* Na2BeGeS4 (I-4): r2SCAN density ρ 2.566 g/cm3, average distance from each atom to its closest neighbor 2.297 angstrom, a 6.227 angstrom, cell parameter along the c axis 8.540 angstrom, average bond length from S to its 2 closest atoms 2.171 angstrom
* SrMgSn3 (I-4m2): r2SCAN density ρ 5.214 g/cm3, average distance from each atom to its closest neighbor 3.149 angstrom, a 4.624 angstrom, cell parameter along the c axis 13.95 angstrom, mean first-shell distance ⟨R⟩ for the Sn site 3.035 angstrom